| formula | space group | case | theory | remark | result |
|---|---|---|---|---|---|
| organosilicate glass (SiCOH) with CH2 as a quarter of its bridges (modelled as Si32C16O48H32) | - | reaction Si-O + H2S → Si-SH + H-O of one molecule with one Si-O bond, lowest found in a search over such bonds | r²SCAN on r²SCAN+rVV10 geometries | barely checked against measurements; the glass is a bond-switching model; probably about 0.2 eV too low, to judge by coupled cluster on molecules | saddle-point energy (isolated molecule + pristine glass taken as zero) 1.74 eV |
| aqueous cleavage of the Si-C bond of Si(OH)2F-CH2SiH3 (a cluster model of SiC or SiCO) by water (helped by NH3) | - | 3 further explicit waters, etchant at 1 mol/L, associative path | ωB97M-V/C-PCM//B3LYP-D4 | this method missed its lab check | Gibbs free energy of the reactant complex relative to the separated reactants at 25 °C 20.1 kJ/mol; ΔG$_{TS1}$ referenced to the separate reactants (Si–O bond making and H transfer, T = 25 °C) 55.4 kJ/mol; Gibbs free energy change for forming the intermediate adduct from the separated reactants at 25 °C 34.5 kJ/mol; Gibbs energy of the Si–C cleavage/H-transfer transition state (TS2) at 25 °C measured from the reactants at infinite separation 130.1 kJ/mol; Gibbs free energy of the product complex relative to the separated reactants at 25 °C -62.1 kJ/mol |
| diamond cubic Si | Fd-3m | C on Si's site next to interstitial N, net spin 0 μB at charge +1 and 1 μB at charge 0 | HSE06 | such energies were too low in their lab check | photon energy of vertical emission on electron capture at charge +1, if radiative 0.54 eV; vertical electron photoionization energy of the defect in charge state 0 0.95 eV; E$_{em}$ for hole capture at q = 0 (vertical, if radiative) 0.19 eV; vertical photoionization energy for hole emission from charge state +1 0.60 eV |
| TiB$_2$ | P6/mmm | carbon in an interstitial position, under 1 bar each of CH4 and H2, if no compound forms | PBEsol on rescaled r²SCAN geometries | not checked against measurements | log10 of the equilibrium concentration of dissolved C in atoms per host atom at 100 °C -87.9; log10 of the equilibrium concentration of dissolved C in atoms per host atom at 400 °C -46.2; log10 of the equilibrium concentration of dissolved C in atoms per host atom at 800 °C -26.7 |
| amorphous oxide with a metal composition of In:Ga:Zn = 5:1:6 | - | O atom (bonded to 2 In and 2 Zn; 2.67 Å from the defect) at interstitial H (charge -1; as H on metal; nearest metals Zn at 1.6 Å, In at 2.0 Å, Zn at 2.4 Å, Zn at 2.6 Å and Zn at 3.2 Å) | r²SCAN | not checked against measurements; a learned potential made the glass; usually not the lowest form at this charge; includes a lasting rearrangement of the glass; without the cell's charged background, about 0.2 eV higher per unit of positive charge; with the core hole its sign may differ | initial-state O 1s binding energy relative to the average for oxygen in the defect-free film 0.32 eV; initial-state O 1s core-level binding energy shift relative to the same atom in the defect-free structure -0.10 eV |
| a-In-Ga-O (cation ratio In:Ga = 1:2) | - | O atom (bonded to 2 In and 2 Ga; 3.08 Å from the defect) at interstitial H (charge +1; as a hydroxyl; nearest metals Ga at 2.4 Å, In at 2.6 Å, In at 2.7 Å, In at 2.9 Å and Ga at 3.1 Å) | r²SCAN | not checked against measurements; a learned potential made the glass; without the cell's charged background, about 0.2 eV higher per unit of positive charge; with the core hole its sign may differ | initial-state O 1s binding energy relative to the average for oxygen in the defect-free film 0.55 eV; initial-state O 1s core-level binding energy shift relative to the same atom in the defect-free structure 0.08 eV |
| CH2CH2OH adsorbed on Mo(110) precovered with 1.1 PhMe per nm² | - | 1.75 nm² cell | rev-vdW-DF2 | this method missed its lab check on clean surfaces | ΔE$_f$ (vs. CH$_4$(g), H$_2$O(g), H$_2$(g)) 1.01 eV |
| [Co(NH$_2$OH)$_2$(H$_2$O)$_4$]^2+ + NH$_2$OH <=> [Co(NH$_2$OH)$_3$(H$_2$O)$_3$]^2+ + H$_2$O (aqueous) | - | ligand, in any protonation state: hydroxylamine | PBE0-D3(BJ)/SMD//B3LYP-D4 with no outer waters | the same calculation in ωB97M-V/SMD missed its lab check; the method's mean absolute error on like measurements is 10.0 log units | common logarithm of the equilibrium binding constant at 25 °C 2.4 |
| amorphous oxide with a metal composition of In:Ga:Zn = 1:1:2 | - | O atom (bonded to 2 In, 1 Ga and 1 Zn; 2.86 Å from the defect) at an O vacancy (charge +2; the missing O was bonded to 2 In and 2 Zn; nearest metals Zn at 2.3 Å, In at 2.3 Å, In at 2.4 Å, Zn at 2.9 Å and Zn at 3.2 Å) | LAK on r²SCAN geometries | such values missed their lab check; a learned potential made the glass; includes a lasting rearrangement of the glass | ¹⁷O quadrupolar coupling constant C_Q 2.54 MHz |
| diamond-cubic Ge | - | carbon in an interstitial position, at the measured lattice, charge +1, spin 1/2, about C2v symmetry, nucleus: Ge with 1 C at 1.86 Å and 2 Ge at 2.39 Å, 1.86 Å from the atom with the most spin | DD-PBE0 on HSE06 geometries | - | integrated spin magnetization in the atom's Voronoi volume 0.002 electrons |
| the reaction Si3H8* → SiH3SiHSiH3* + H* on Si-terminated tetragonal WSi2(112) precovered with 9.6 CO per nm² | - | 1.24 nm² cell | r²SCAN+rVV10//rev-vdW-DF2 | the same calculation in rev-vdW-DF2 missed its lab check on clean surfaces' barriers; the surface itself rearranges; the layer rearranges into a lower form than its reference; the layer has a lower arrangement that the search missed; counts from the reactant's rearranged layer; the top may be too high, as its layer is in a higher form than the reactant's; the search may have missed a lower arrangement of the layer; may include a further rebuilding of the surface; the layer is metastable; the top lies below the separated reactants or products | transition-state energy relative to the adsorbed reactant 1.48 eV |
| F-43m 3C-SiC with 1.56% Mg occupancy of the C site (7.6×10²⁰ cm⁻³) | - | periodic array of neutral dopants, at the undoped r2SCAN lattice, site symmetry 3m, no spin-orbit coupling | HSE06 on r²SCAN geometries | not checked against measurements; another form is close in energy, and other methods may prefer it | unfolded valence-band dispersion velocity relative to the undoped valence band, at the energy where one hole per dopant would be accommodated 0.90; spectral weight retained by the unfolded valence band at the level one hole per dopant would reach 83 %; magnesium share of the valence band at the level one hole per dopant would reach 0.1 %; percentage of valence-band character on the replaced atom in the pristine host at the Fermi energy set by one hole per dopant 1.1 % |
| an O vacancy with added H near the interface of HfO2 on Ge(001) | - | 0.4 Å into the amorphous HfO2 from interface 1, the upper (001) face of Ge against HfO2 | HSE06 | one site in one model; the passivant doesn't stay bonded at the defect; includes a wider rearrangement of the stack; this method missed its lab check | Fermi energy relative to the Ge VBM at which charge states +3 and +1 are equally stable 0.17 eV |
| isolated Ta adatom on Co(0001) under 1.5% biaxial compressive strain | - | - | transition-state theory on r²SCAN+rVV10 with RPBE's prefactor | not checked against measurements | single-path hopping rate in the most favorable direction at 25 °C 6.9e+08 s⁻¹; single-path hopping rate in the most favorable direction at 100 °C 3.4e+09 s⁻¹; single-path hopping rate in the most favorable direction at 250 °C 2.1e+10 s⁻¹; single-path hopping rate in the most favorable direction at 400 °C 5.9e+10 s⁻¹ |
| wurtzite AlN | P63mc | B on Al's site next to Y on Al's site, charge +1, spin 1/2, about Cs symmetry, nucleus: Al with 4 N at 1.87 to 1.89 Å, 4.61 Å from the atom with the most spin, mean of 2 alike | HSE06 | the isotropic part lacks core polarization | ²⁷Al Fermi contact coupling A$_{iso}$ 3.30 MHz; ²⁷Al anisotropic hyperfine constant b (A∥ = a + 2b) 1.17 MHz |
| t-HfO$_2$ | - | substitutional cadmium on the hafnium site | r²SCAN with HSE06 band edges | the host's gap may be too narrow; the carriers probably lie mostly on the host's atoms | (2-/0) CTL above the VBM 1.42 eV; (2-/0) CTL below the CBM 4.94 eV |